DFT results

Task: estimate the HSE06 result for SrBaO₂ in I4₁/amd, tetragonal.
Answer: theoretical smallest valence-to-conduction band separation at the same k-point 3.79 eV, density 5.57 g/cm³ and energy relative to the most stable decomposition products 27 meV per atom

Q: What does r2SCAN+rVV10 give for PtRb₂Cs₂H₄ in I4/mmm, tetragonal?
A: The theoretical smallest valence-to-conduction band separation at the same k-point is 1.88 eV.

Task: estimate the HSE06 result for CaKH₃ in Pnma, orthorhombic.
Answer: theoretical smallest valence-to-conduction band separation at the same k-point 4.54 eV

Task: estimate the HSE06 result for Cr₂SeSCl₂ in Pmm2, orthorhombic.
Answer: theoretical smallest valence-to-conduction band separation at the same k-point 1.46 eV

Q: What does HSE06 give for beta-SrBr2 in Fm-3m?
A: The theoretical smallest valence-to-conduction band separation at the same k-point is 5.62 eV.

Task: estimate the HSE06 result for PON in Cc.
Answer: theoretical smallest valence-to-conduction band separation at the same k-point 7.22 eV, density 2.64 g/cm³ and energy relative to the most stable decomposition products -53 meV per atom

Task: estimate the HSE06 result for Ga₂SeS in Pnma, orthorhombic.
Answer: theoretical smallest valence-to-conduction band separation at the same k-point 2.12 eV

Q: What does HSE06 give for hexagonal InN?
A: The theoretical smallest valence-to-conduction band separation at the same k-point is 0.71 eV, the density is 6.92 g/cm³ and the energy relative to the most stable decomposition products is 74 meV per atom.
As measured, InN (P63mc) has a band gap of 0.67 eV (direct) and a density of 6810 kg/m³ (wurtzite, 300 K).

Q: What does HSE06 give for LiTiNiIn in F-43m?
A: The theoretical smallest valence-to-conduction band separation at the same k-point is 1.29 eV.

Q: What does r2SCAN+rVV10 give for SnCaS₂ in I4₁/amd, tetragonal?
A: The theoretical smallest valence-to-conduction band separation at the same k-point is 0.82 eV.

Q: What does HSE06 give for Ga₂InSe₃ in C2/m, monoclinic?
A: The theoretical smallest valence-to-conduction band separation at the same k-point is 1.91 eV.

Task: estimate the HSE06 result for Al₂K₂Sb₂O₇ in P3̄m1, trigonal.
Answer: theoretical smallest valence-to-conduction band separation at the same k-point 4.82 eV, density 3.57 g/cm³ and energy relative to the most stable decomposition products -50 meV per atom

Q: What does HSE06 give for AgY₂NaS₄ in P2/m, monoclinic?
A: The theoretical smallest valence-to-conduction band separation at the same k-point is 3.26 eV.

Task: estimate the HSE06 result for MgNaAs in P6₃mc, hexagonal.
Answer: theoretical smallest valence-to-conduction band separation at the same k-point 1.40 eV

Q: What does HSE06 give for HfSeCl₂ in Immm, orthorhombic?
A: The theoretical smallest valence-to-conduction band separation at the same k-point is 0.74 eV.

Task: estimate the HSE06 result for AgRb₂SbCl₆ in Fm3̄m, cubic.
Answer: theoretical smallest valence-to-conduction band separation at the same k-point 3.28 eV, density 3.32 g/cm³ and energy relative to the most stable decomposition products 11 meV per atom

Task: estimate the rev-vdW-DF2 result for MoAsTe₂ in P3̄m1, trigonal.
Answer: theoretical smallest valence-to-conduction band separation at the same k-point 1.01 eV

Q: What does HSE06 give for SnCrCs₂Cl₆ in I4/mmm, tetragonal?
A: The theoretical smallest valence-to-conduction band separation at the same k-point is 2.07 eV and the density is 3.49 g/cm³.

Task: estimate the r2SCAN result for Al3BC3 in P63cm.
Answer: theoretical smallest valence-to-conduction band separation at the same k-point 2.58 eV

Q: What does HSE06 give for Li₂SiAs₂ in I4̄2d, tetragonal?
A: The theoretical smallest valence-to-conduction band separation at the same k-point is 1.91 eV.

Q: What does HSE06 give for LaPS₄ in I4₁/acd, tetragonal?
A: The theoretical smallest valence-to-conduction band separation at the same k-point is 3.56 eV.

Task: estimate the HSE06 result for paraelectric SbSI in Pnma, orthorhombic.
Answer: theoretical smallest valence-to-conduction band separation at the same k-point 2.43 eV
When it is measured, the smallest direct gap is 1.88 eV (paraelectric, along c, 298 K, E parallel to c, absorption edge).

Q: What does HSE06 give for Li₃NaCsCl₅ in Pm, monoclinic?
A: The theoretical smallest valence-to-conduction band separation at the same k-point is 6.47 eV.

Q: What does HSE06 give for WAl₂O₆ in P312, trigonal?
A: The theoretical smallest valence-to-conduction band separation at the same k-point is 4.11 eV.